Q: What does DFT (PBE) give for the (001) facet of GeSiO₄ (space group P2₁/c) (film thickness 7.1 Å)?
A: The IP is 7.16 eV.

Q: What does DFT (PBEsol) give for InAl₃P₂AsSb (space group Pmm2)?
A: The theoretical energy band gap is 0.71 eV.

Task: estimate the DFT (PBE) result for Ge₄SOSeTe (space group Pm).
Answer: CBM effective mass 0.40 m_0

Task: estimate the DFT (PBEsol) result for Ti₂CaSrO₆ (space group Cmcm).
Answer: cell parameter a 7.690 Å, unit cell dimension b 7.721 Å and unit-cell parameter c 7.718 Å

Task: estimate the DFT (PBEsol) result for a (100) film of Co4Pd3 (about 10 Å thick ({211} on the underlying cubic axes), with Ni for the outermost Pd).
Answer: mean density of states in a window of roughly ±0.2 eV centred on EF 1.159 states/eV per atom, electron spin polarization in an energy window around EF -73.89 % and highest spin moment of any atom 1.858 μ_B

Q: What does DFT (PBE) give for LiNa₂N₃O₆ (space group Imm2)?
A: The average volume per atom is 12.9 A^3/atom.

Task: estimate the LAK result for SnGeSi₄N₈ (space group Pm).
Answer: theoretical widest gap in the density of states around EF 3.431 eV and theoretical occupied-unoccupied gap 3.431 eV

Task: estimate the DFT (PBEsol) result for a neutral Sc vacancy in Sc₂BC₂ (space group I4/mmm) (25 atoms/cell).
Answer: mean density of states in a window of roughly ±0.4 eV centred on EF 0.361 states/eV per atom